- MgS (space group R3m, rhombohedral), Sc atom occupying a Mg lattice site, site 3a at 0 0 0.22: HSE (remark: further charges may be stable) transition level above valence band (+1/0) 3.78 eV, transition level below conduction band (+1/0) 0.75 eV
- periclase (MgO), magnesium divacancy (V_Mg–V_Mg): HSE (remark: v_Mg–v_Mg(-4) may not be converged) transition level above valence band (-3/-4) 2.45 eV, transition level below conduction band (-3/-4) 4.10 eV